Calculated properties

IrY₂Si₂ (P4/mbm), (100) surface plane, 6.4 Å thick film | HSE06 hybrid DFT (remark: doubtful: it includes the strain energy of another functional's geometry) | surface energy 1.67 J/m²
body-centered cubic Na, (111) surface plane, 14.5 Å thick film | r2SCAN meta-GGA | surface energy 0.28 J/m² [measured: Na (bcc, Im-3m): mean surface energy 0.273 J/m² (polycrystal, ultrasonic measurement)]
Ti8Ir2Ga (C2/m), (110) surface, 8.2 Å film | r²SCAN-L (remark: doubtful: it includes the strain energy of another functional's geometry) | surface energy 1.97 J/m²
AgRuZrSc (P4mm), (110) surface plane, 9.0 Å thick film | r²SCAN+D3(BJ) | surface energy 1.81 J/m²
BiCaO₂Cl (P2₁/m), (010) surface plane, 4.1 Å thick film | SevenNet-l3i5+D3(BJ) (machine-learned potential) | surface energy 0.64 J/m²
Hf2RuGe2 (P4/mbm), (100) surface, 9.6 Å film | r2SCAN meta-GGA | surface energy 2.05 J/m²
CoAg3Zn4 (P4/mmm), (110) surface, 10.1 Å film | DFT (PBEsol) | surface energy 1.39 J/m²
Ga₃ZnCa (I4mm), (100) surface plane, 6.2 Å thick film | HSEsol (remark: doubtful: it includes the strain energy of another functional's geometry) | surface energy 1.00 J/m²